Simulation summary

the reaction CH3CHCHCH2* → CH2CHCHCH2* + H* on Rh(211) by RPBE//rev-vdW-DF2 => activation energy from the adsorbed reactant 0.32 eV
CF adsorbed on amorphous SiO2 with 4.1 OH per nm², coverage 0.69 per nm², intact by rev-vdW-DF2//r²SCAN+rVV10 (remark: the same calculation in r2SCAN+rVV10 missed its lab check; one small patch, and a learned potential made the glass; the surface is metastable, as it has a lower form; at best metastable, as a reacted form is lower in r2SCAN+rVV10) => adsorption energy, defined as E(adsorbate/surface) − E(surface) − E(free adsorbate) -0.47 eV
a regular Ga-O bond near the interface of amorphous HfO2 on amorphous InGaZnO4, 1.4 Å into the amorphous InGaZnO4 from interface 2, total charge 0, reaction: among the atoms of Ga-O + H2, a step that breaks Ga-O and H-H and forms Ga-O, In-H, Zn-O and O-H by r²SCAN+rVV10 (remark: one path at one site in one model; a more direct path may be much lower; not checked against measurements) => E<sub>TS</sub> − E(site⁰) − E(H<sub>2</sub>, gas) 2.20 eV
reaction CH3NCH* → CH3N* + CH* on Mo/Si-terminated tetragonal MoSi2(110) by rev-vdW-DF2 => C-N bond length in the transition state (breaking bond) 1.99 Å, imaginary frequency of the transition state (magnitude, rigid slab) 543 cm-1, net Bader charge on the adsorbate in the activated complex -2.10 e, zero-point vibrational energy correction to the forward reaction barrier -0.10 eV
Ti<sub>5</sub>Si<sub>3</sub> (P6<sub>3</sub>/mcm, no. 193), Mo<sub>Ti</sub> center, the lowest of the inequivalent sites, rich limits set by the pure elements or spontaneous vacancies, ignoring other compounds by PBEsol on r²SCAN geometries (remark: not checked against measurements) => solution energy of Mo under Ti-rich conditions, relative to bulk Mo 0.15 eV, solution energy of Mo under Si-rich conditions, relative to bulk Mo -1.19 eV
gaseous Zn(OH)2 by PBE0-D3(BJ) => Zn-O internuclear separation (center-ligand) 1.754 Å, intrinsic atomic orbital charge on the central Zn 1.43 e, Bader charge of the central Zn atom 1.22 e
a-Al<sub>2</sub>O<sub>3</sub> with OH coverage of 7.2 nm⁻², F atom (bonded to Ti; one of 3 alike) of intact adsorbed TiF4, coverage 0.90 per nm² by r²SCAN ΔSCF on r²SCAN+rVV10 geometries (remark: its lab check passed, but had no case like this; one small patch, and a learned potential made the glass; the surface is metastable, as it has a lower form; partly dissociated, with a bond stretched by over 18%; a bond of the surface opens) => F 1s XPS binding energy referred to the vacuum level of the surface before adsorption and calibrated to a single measured peak 689.23 eV
gaseous Ti(C12H24N3)2Cl2 (C12H24N3 has SMILES CC(C)N=C([N-]C(C)C)N1CCCCC1), from the crystal with space group P-1, 2 formula units per primitive cell by rev-vdW-DF2 => μ 8.00 D, mean r(Ti–Cl) 2.299 Å, mean r(Ti–N) 2.098 Å
Al (Fm-3m, no. 225), pair of substitutional ruthenium (replacing aluminum) and interstitial hydrogen atoms, 108-site supercell, 1.68 Å apart, sharing 4 host neighbours, H beside 5 Al by PBEsol on rescaled r²SCAN geometries (remark: not checked against measurements; takes r2SCAN's k-mesh correction, which is too large for this functional) => pair binding energy (positive when binding is favorable) 0.011 eV
amorphous indium gallium zinc oxide with an atomic ratio of In:Ga:Zn = 4:1:1, In atom (with a share of the trapped electrons; neighbours O at 2.13, 2.18 and 2.21 Å; nearest metal In at 2.74 Å; 2.69 Å from the defect) at interstitial H (charge -1; as a hydroxyl; nearest metals Ga at 2.5 Å, In at 2.6 Å, In at 2.7 Å, Ga at 2.8 Å and In at 3.1 Å) by HSE06 ΔSCF on r²SCAN geometries (remark: not checked against measurements; a learned potential made the glass; metals trap two of the electrons, and in HSE06 such forms are almost never as stable as charge +1; includes a lasting rearrangement of the glass; without the cell's charged background, about 0.2 eV higher per unit of positive charge) => ΔBE(In 3d) relative to the In mean in the defect-free film -0.09 eV
single Ru atom adsorbed on a pseudomorphic Ni bilayer on Co(0001) by transition-state theory on r²SCAN+rVV10 with RPBE's prefactor (remark: not checked against measurements; the added element's arrangement is assumed; only a scale, as the barrier is under 3 kT) => jump rate per path along the easiest diffusion direction at 100 °C 1.7e+11 s⁻¹, jump rate per path along the easiest diffusion direction at 250 °C 3.5e+11 s⁻¹, jump rate per path along the easiest diffusion direction at 400 °C 5.3e+11 s⁻¹
shorted PbTiO<sub>3</sub> FeCAP (P4mm phase, (001) orientation) with SrO-terminated SrRuO<sub>3</sub>(001) on both sides, 13 cation planes thick, ending in TiO2, cubic perovskite SrRuO3 strained to fit the film, abrupt single-domain model, polarity named as it started, at the interface that the polarization points toward by r²SCAN+rVV10 (remark: not checked against measurements; the film lost most of its polarization as it relaxed) => surface density of contacts between the film's Ti and the electrode's Sr 26.6 per nm², shortest Ti(film)–Sr(electrode) distance 3.37 Å, ⟨d⟩ of Ti(film)–Sr(electrode) contacts 3.37 Å, surface density of contacts between the film's Pb and the electrode's Sr 6.6 per nm², shortest Pb(film)–Sr(electrode) distance 3.94 Å, ⟨d⟩ of Pb(film)–Sr(electrode) contacts 3.94 Å